Calculated properties

Task: estimate the PBEsol ΔSCF on r2SCAN+rVV10 geometries result for a Cl atom (bonded to 3 W of the surface; one of 3 alike) of reacted Si2Cl6 (split into ClSi (on W), Cl2Si (on W) and 3 × Cl (on W)) on bare (110)-oriented tungsten surface (coverage 0.88 per nm²) (remark: its lab check passed, but had no case like this; other products may be lower).
Answer: chlorine 2p3/2 electron binding energy below the Fermi level after calibration against a single experimental peak 199.69 eV

Task: estimate the transition-state theory on r2SCAN+rVV10 result for AlCl3 adsorbed on a full inhibitor layer of butanethiol (bound by BuSH → C4H9S* + ½ H2; 5.7 per nm²) on Ru (0001), bare (1.57 nm² cell, gas at 10 Pa) (remark: not checked against measurements; with estimated vibrations).
Answer: log10 of the equilibrium fractional coverage of the molecular (non-dissociated) precursor state at 250 °C, ignoring its reactions -8.4

Task: estimate the r2SCAN ΔSCF result for Ga-site Sn in wurtzite GaN [P63mc] (charge +1, atom: Ga with 4 N at 1.93 to 1.97 Å, 3.2 Å from the defect) (remark: such values missed their lab check, which had only other elements).
Answer: Ga 2p XPS chemical shift relative to the defect-free host 0.45 eV, Ga 2p BE shift due to initial-state effects, relative to the perfect lattice 0.46 eV and final-state contribution to the Ga 2p core-level shift relative to the perfect crystal -0.01 eV

Q: What does DFT (LDA) give for polar orthorhombic (Pca21) Hf0.5Zr0.5O2 with Ga on 6.25% of the cation sites and compensating vacancies on 1.56% of the O sites (clamped to the polar phase's (111) plane at 0% biaxial strain, in its own lowest orientation, one quasi-random Hf15Zr15Ga2O63 cell) (remark: not checked against measurements)?
A: The energy relative to the polar orthorhombic Pca2_1 film is 0.0 meV per formula unit.

Q: What does spin-polarized r2SCAN+rVV10 on geometries relaxed without spin give for a (001)-oriented ferroelectric PbTiO3 film (P4mm) sandwiched between short-circuited ruthenium-terminated RuAl(001) electrodes (17 cation planes thick, ending in TiO2, CsCl-type RuAl strained to fit the film, abrupt single-domain model) (remark: the same calculation in HSE06 missed its lab check; the electrode is strained by up to 8.0%; carriers spilled into the film in r2SCAN+rVV10, so barriers and fields reflect a pinned band edge, not the interface)?
A: The conduction-band offset from the electrode Fermi level (P away from the interface) is 0.65 eV, the electron barrier height for polarization directed toward the interface is -0.29 eV, the E_F − E_V at the interface that the polarisation points away from is 1.36 eV and the p-type SBH (polarization into the interface) is 2.30 eV.

Task: estimate the RPBE on r2SCAN geometries result for the (111) coherent twin boundary in Pb [Fm-3m] (remark: not checked against measurements).
Answer: fault energy per unit area 22.8 mJ/m²

Q: What does scalar-relativistic r2SCAN give for a pair of neutral Sr and Sn atoms in vacuum (lowest electronic state found, relative to the separate atoms) (remark: not checked against measurements)?
A: The interatomic potential at 2.2 Å is 2.337 eV, the interatomic potential at 2.4 Å is 0.528 eV, the interatomic potential at 2.6 Å is -0.709 eV and the interatomic potential at 2.8 Å is -1.365 eV.

Q: What does transition-state theory on rev-vdW-DF2//r2SCAN+rVV10 give for the reaction HCOOH → O2CH* + H* (by O-H scission, opening one of the surface's Si-N bonds) on amorphous Si3N4 with surface densities of 4.3 NH2 and 4.3 NH per nm² (1.16 nm² cell, gas at 10 Pa) (remark: this method missed its lab check on sticking probabilities; its edge-sharing tetrahedra may be unusually reactive; one patch of a glass that a learned potential made; the saddle may be that of another motion; the slab has a lower form; with estimated vibrations)?
A: The base-10 logarithm of the unimolecular rate constant from the adsorbed state in s⁻¹ at 250 °C is 9.5.